[GGA-PBEsol] Hg2Sn2AsSb3 in Amm2: calculated energy gap = 0.00 eV